First-principles data

Formula	Symmetry	Theory	Formation energy from the elements [eV/atom]
MgHgI2	P63/mmc	PBEsol	-0.85
Co2 Ga1 Ru1	Fm-3m	HSE06	-0.25
Cu3 Hf1 S1 Se3	R3m	r2SCAN	-0.65
MgGaAlSeS2Te	P1	rVV10	-0.92